Calculated properties

Formula, Space group, System, Theory, Remark, Mean electron mass [m_e]
ordered Ge1.5Si1.5N4, "Pm, No. 6", +1.5% biaxial strain in the (001) plane, revPBE, -, 0.42
KNaTa2O6, "P4/mmm, No. 123", -, DFT-PBEsol, doubtful, 0.39